## Sc2SbSe (space group R-3m)
DFT (PBEsol) results
softest optical mode frequency at q = 0 (negative if unstable): 143.4 cm⁻¹

## HgLiPS4 (space group I-4)
r2SCAN meta-GGA results
computed E_gap: 2.70 eV